Simulation summary

[WC] InPO4 (space group P6222): minimum optical phonon frequency ω_min at the Γ point (imaginary modes negative) = -120.9 cm⁻¹
[PBEsol] YGaCl6 (space group Fm-3m): minimum optical phonon frequency ω_min at the Γ point (imaginary modes negative) = -57.23 cm⁻¹
[Stillinger-Weber (force field)] HgZn₃S₂Te₂ (space group R3m, no. 160): minimum optical phonon frequency ω_min at the Γ point (imaginary modes negative) = 36.45 cm⁻¹
[r2SCAN] YIrAl (space group P-62m): minimum optical phonon frequency ω_min at the Γ point (imaginary modes negative) = 79.25 cm⁻¹
[PET-OMAD-S+D3(BJ) (machine-learned potential)] C₇H₅As (space group Pc, no. 7): minimum optical phonon frequency ω_min at the Γ point (imaginary modes negative) = 19.49 cm⁻¹
[PBEsol] NaGaAsH (space group P63mc): minimum optical phonon frequency ω_min at the Γ point (imaginary modes negative) = 49.24 cm⁻¹, strong-absorption onset (α = 10 μm⁻¹) = 2.416 eV, reflectance at 589 nm = 30.81 %, n at 589 nm = 3.440, k (589 nm) = 0.417, n at 193 nm = 1.496
[GAM] NaAg₂TlSe₂ (space group P3̄m1, no. 164): minimum optical phonon frequency ω_min at the Γ point (imaginary modes negative) = 20.56 cm⁻¹
[r2SCAN] AuMnS₂ (space group P2/c, no. 13) (remark: doubtful: it relaxed to a cell whose proportions differ from the given one's by over 8%): minimum optical phonon frequency ω_min at the Γ point (imaginary modes negative) = 30.89 cm⁻¹
[MACE-MPA-0 (machine-learned potential)] Ag₃PSe₄ (space group P4̄3m, no. 215): minimum optical phonon frequency ω_min at the Γ point (imaginary modes negative) = 11.62 cm⁻¹
[PET-OMat-S (machine-learned potential)] Ag7In (space group Fm-3m): minimum optical phonon frequency ω_min at the Γ point (imaginary modes negative) = 58.78 cm⁻¹
[r²SCAN+D3(BJ)] tetragonal scheelite LuNbO₄: minimum optical phonon frequency ω_min at the Γ point (imaginary modes negative) = 106.7 cm⁻¹, direction-averaged optical dielectric constant = 4.618, long-wavelength refractive index n∞ averaged over polarisation directions = 2.149, birefringence Δn (ne − no) = -0.076
[r2SCAN] Ti₂CoCu (space group I4/mmm, no. 139) (remark: doubtful): minimum optical phonon frequency ω_min at the Γ point (imaginary modes negative) = 127.0 cm⁻¹
[PET-OMat-S (machine-learned potential)] Ru2Co8Ni (space group C2/m): minimum optical phonon frequency ω_min at the Γ point (imaginary modes negative) = 131.3 cm⁻¹
[SevenNet-l3i5+D3(BJ) (machine-learned potential)] BiTeF (space group P3m1): minimum optical phonon frequency ω_min at the Γ point (imaginary modes negative) = 101.3 cm⁻¹
[r2SCAN] HfMnCoPt (space group Pmmm, no. 47) (remark: doubtful: it relaxed to a cell whose proportions differ from the given one's by over 8%): minimum optical phonon frequency ω_min at the Γ point (imaginary modes negative) = 96.05 cm⁻¹
[SevenNet-l3i5 (machine-learned potential)] LuNi2 (space group Fd-3m), on the lattice of ScNi2: minimum optical phonon frequency ω_min at the Γ point (imaginary modes negative) = 124.0 cm⁻¹